rutile SnO₂, substitutional C on the O site (C_{O}), total magnetic moment 0 μB for q = +4 and 1 μB for q = +3, metastable configuration at q = +3 by HISS (remark: it has rearranged away from the named sites; one charge is never the lowest (negative U); the same atoms are lower as another defect; an unsure charge correction; such barriers missed their lab check, and real ones can be far lower) => classical hole capture barrier at charge +3 from the configuration coordinate diagram 0.84 eV
*Ru(CO)₄ → *Ru(CO)₃ + *CO on Ru(0001) (CO precoverage 7.9 nm⁻²), A = 1.02 nm² by rev-vdW-DF2 (remark: this method missed its lab check on clean surfaces' barriers; only an estimate, as no saddle converged) => Ea,app (from the gas-phase reactant) -3.25 eV